[Fe(CN)6]³⁻(aq), octahedral, doublet, ligand bound by 6 C; ligand, in any protonation state: cyanide
functional: ωB97M-V/SMD//B3LYP-D4 with no outer waters
remark: a species' energy may be somewhat high, as it was relaxed in another filling of its open shell
lowest Wiberg bond order from Fe to the ligand's C: 0.47
highest Wiberg bond order from Fe to the ligand's C: 0.48